Simulation summary

- SnGe5SeTe5 (P1), point defect Sb_{Sn}, site fraction 1/4: PBEsol unit cell dimension a 4.176 Å, b 7.232 Å, c-axis lattice parameter 11.25 Å, average bond length at the dopant site (6 nearest neighbors) 3.029 Å, change in cell volume per atom -0.428 %
- manganese iridium nitride Mn2IrN (P-6m2): r2SCAN unit cell dimension a 2.651 Å, c-axis lattice parameter 6.601 Å, theoretical density 13.07 g/cc
- orthorhombic silicon diarsenide, point defect In_{Si} (site 1 of 2), site fraction 1/16: r²SCAN+D3(BJ) unit cell dimension a 10.04 Å, b 14.98 Å, c-axis lattice parameter 3.681 Å, average bond length at the dopant site (4 nearest neighbors) 2.595 Å, change in cell volume per atom 0.070 %
- ordered Ba0.25Sr0.75O (Pm-3m), point defect S_{O} (next to 6 Sr), site fraction 1/16: r2SCAN unit cell dimension a 5.331 Å, average bond length at the dopant site (6 nearest neighbors) 2.839 Å, change in cell volume per atom 3.420 %
- palladium nickel nitride Pd2Ni6N (Fm-3m): r2SCAN unit cell dimension a 7.341 Å, theoretical density 9.721 g/cc, mean nearest-neighbour (NN) spacing 2.035 Å, shortest interatomic distance 1.875 Å
- intermetallic Mg6IrZn (I4/mmm), point defect Pt_{Ir}, doped with 11.1% platinum: r2SCAN unit cell dimension a 4.536 Å, c-axis lattice parameter 14.59 Å, average bond length at the dopant site (8 nearest neighbors) 2.739 Å, change in cell volume per atom 0.328 %
- Na2LiCoH6 (P-3m1): HSE06 unit cell dimension a 5.050 Å, c-axis lattice parameter 4.748 Å, theoretical density 1.867 g/cc, mean nearest-neighbour (NN) spacing 1.741 Å, shortest interatomic distance 1.546 Å
- intermetallic Ba2Sr6Au (Fm-3m): r2SCAN unit cell dimension a 12.46 Å